Computed values

We ran r²SCAN+rVV10 on a parallel bilayer of MoSi2N4 with its upper layer shifted 1/6 of the cell's long diagonal from AbBcBbA AbBcBbA stacking (under a vertical pressure of 8 GPa, sites lettered from the bottom, anions in capitals, AbBcBbA BcCaCcB is at 1/3) (remark: not checked against measurements) and found that its energy (enthalpy) relative to AbBcBbA BcCaCcB stacking is 114.63 meV per unit cell, its interlayer spacing between the facing atomic planes is 2.788 Å and its electrostatic potential step (vacuum above minus below) is 95.4 mV.
When a parallel bilayer of WSi2N4 in AbBcBbA AbBcBbA stacking (under a vertical pressure of 1 GPa, sites lettered from the bottom, anions in capitals) is calculated with r²SCAN+rVV10 (remark: not checked against measurements), the energy (enthalpy) relative to AbBcBbA BcCaCcB stacking is 85.95 meV per unit cell and the interlayer spacing between the facing atomic planes is 3.362 Å.